DFT results

r²SCAN on HSE06 geometries predicts that the N-O pair (N(Si)–O(i)) in Si-I (charge 0, spin 1/2, about C1 symmetry, nucleus: Si with 4 Si at 2.35 to 2.36 Å, 3.72 Å from the atom with the most spin) has a net spin on the atom (in its Voronoi cell) of 0.035 electrons.